Calculated properties

With PET-OMat-S (machine-learned potential), we obtain for AlInGa2Sb4 (space group P3m1) (1/1 superlattice) a bulk modulus of 42 GPa.
With MACE-MPA-0 (machine-learned potential), we obtain for Co2Ni2SiGe3 (space group Pm) (1/1 superlattice) a bulk modulus of 152 GPa.
With SevenNet-0 (machine-learned potential), we obtain for SiGe (space group Pmma) (2/2 superlattice) a bulk modulus of 68 GPa.
With MACE-MPA-0 (machine-learned potential), we obtain for Cs2WBr3Cl3 (space group R3m) (1 + 1 superlattice) a bulk modulus of 6 GPa.
With SevenNet-0 (machine-learned potential), we obtain for Cd2ZnSeSTe (space group Pmm2) (1 + 1 superlattice) a bulk modulus of 44 GPa.
With PET-OMat-S (machine-learned potential), we obtain for HgMgS2 (space group P6_3mc) a bulk modulus of 52 GPa.
With PET-OMAD-S (machine-learned potential), we obtain for Ag3Au3InSn (space group P3m1) (2/2 superlattice) a bulk modulus of 105 GPa.
With PET-MAD-S 1.6 (machine-learned potential), we obtain for Ta2MoWCN (space group Pm) (1 + 1 superlattice) a bulk modulus of 272 GPa.